HSE06 run on 4H-SiC (space group P63mc), C on Si's site next to F on C's site, 4H polytype, charge 0, spin 1/2, on the hexagonal site of Si and the quasi-cubic site of C, about Cs symmetry, nucleus: F with 1 Si at 1.62 Å, part of the defect, 2.4 Å from the atom with the most spin (remark: in a test radical the isotropic part was over 25% off the all-electron value) finished: isotropic ¹⁹F hyperfine coupling constant = 56.2 MHz, ¹⁹F dipolar hyperfine coupling T (A∥ = A_iso + 2T) = 14.0 MHz